BaAu3Ga2 in P6/mmm by DFT (r2SCAN) -> ρ0 × λ (∥ c) 7.757 10⁻¹⁶ Ω m²
ZrRuNiSi2 in I-4m2, No. 119 by DFT (r2SCAN) -> ρ0 × λ (∥ c) 9.021 10⁻¹⁶ Ω m²
Ca3Cu2 in P-3m1, No. 164 by DFT (r2SCAN) -> ρ0 × λ (∥ c) 12.69 10⁻¹⁶ Ω m²
Zr4NiSn in I422, No. 97 by DFT (r2SCAN) -> ρ0 × λ (∥ c) 12.26 10⁻¹⁶ Ω m²
Au5In in P-6m2, No. 187 by DFT-PBEsol -> ρ0 × λ (∥ c) 10.54 10⁻¹⁶ Ω m²
CaMg3La2 in P4/mmm, No. 123, cell parameters taken from SrMg3La2 by DFT (r2SCAN) -> ρ0 × λ (∥ c) 26.90 10⁻¹⁶ Ω m²
SrYAu2Zn2 in P-3m1, No. 164 by DFT-PBEsol -> ρ0 × λ (∥ c) 33.02 10⁻¹⁶ Ω m²
YZrPt in P4/nmm, No. 129 by DFT (r2SCAN) -> ρ0 × λ (∥ c) 16.65 10⁻¹⁶ Ω m²
In2AlNSb2 in P3m1, No. 156, under 6 GPa by DFT-PBEsol -> ρ0 × λ (∥ c) 81.60 10⁻¹⁶ Ω m²
LaRuGe in P4/nmm, No. 129 by DFT-PBEsol -> ρ0 × λ (∥ c) 12.61 10⁻¹⁶ Ω m²
SrCa2Au3 in P4/mmm, No. 123 by DFT (r2SCAN) -> ρ0 × λ (∥ c) 12.23 10⁻¹⁶ Ω m²
W4MoAl in P4/mmm, No. 123 by DFT (r2SCAN) -> ρ0 × λ (∥ c) 7.213 10⁻¹⁶ Ω m²
BaCu2AsP in I4mm, No. 107, cell parameters taken from BaRh2AsP by DFT-PBEsol -> ρ0 × λ (∥ c) 22.84 10⁻¹⁶ Ω m²
AuNiP in P4/nmm, No. 129 by DFT-PBEsol -> ρ0 × λ (∥ c) 9.581 10⁻¹⁶ Ω m²
SrCuGe2Si in I4mm, No. 107 by DFT (r2SCAN) -> ρ0 × λ (∥ c) 78.13 10⁻¹⁶ Ω m²
InZnGaAl2 in I4mm, No. 107 by DFT-PBEsol -> ρ0 × λ (∥ c) 13.34 10⁻¹⁶ Ω m²
Y3AlN in Pm-3m, No. 221, (111) plane strained biaxially by -1.6% by DFT-PBEsol -> ρ0 × λ (∥ c) 21.84 10⁻¹⁶ Ω m², energy relative to the unstrained structure 7.130 meV per atom, ⟨σ∥⟩ (tension positive) -3.488 GPa
TaZr2 in I4/mmm, No. 139 by DFT (r2SCAN) -> ρ0 × λ (∥ c) 7.951 10⁻¹⁶ Ω m²
Ba2Al3Si in P-6m2, No. 187, cell parameters taken from Ba2Ga3Si by DFT (r2SCAN) -> ρ0 × λ (∥ c) 122.0 10⁻¹⁶ Ω m²